First-principles data

| Formula | System | Method | Remark | Result |
|---|---|---|---|---|
| W(NtBu)2(NMe2)2 adsorbed on bare Al(111) | coverage 0.69 per nm², intact | r²SCAN+rVV10 | - | surface deformation energy 0.44 eV; molecular deformation energy on adsorption 2.43 eV; adsorbate-surface interaction energy E_int at the adsorbed geometry -4.33 eV; E_ads,nl (nonlocal dispersion part of the adsorption energy) -0.98 eV |
| Si0.5Ge0.5(100)-(2×1), with one H on each dimer atom | etch step (*Ge)(*Si)(*SiH)GeH + HF(g) → (*Si)(*SiH)GeHF + *GeH (HF breaking the Ge-Ge back bond), at the Ge that starts bonded to H at 1.54, Si at 2.40, Si at 2.46 and Ge at 2.44 Å, whose 2.44 Å bond breaks, 1.22 nm² cell | HSE06-D3(BJ)//r²SCAN+rVV10 | not checked against measurements; one random arrangement of the alloy | adsorption energy of the pre-reaction complex (negative if exothermic) -0.19 eV; reaction energy from separated reactants to product 0.61 eV |
| Al(C2H5)3 adsorbed on Al-terminated γ-TiAl(110) precovered with 2.9 CH3CH(CH3)O per nm² | 1.37 nm² cell | r²SCAN+rVV10//rev-vdW-DF2 | the same calculation in rev-vdW-DF2 missed its lab check on clean surfaces; it may split as it lands; the slab's lower magnetic state isn't used | adsorption energy, with more negative values meaning stronger binding -1.15 eV |
| Br loss from MoBr2* to give MoBr* and Br* on the Si-terminated (10-11) facet of hexagonal-phase MoSi2 | - | r²SCAN+rVV10//rev-vdW-DF2 | the same calculation in rev-vdW-DF2 missed its lab check | activation energy from the adsorbed reactant 0.44 eV |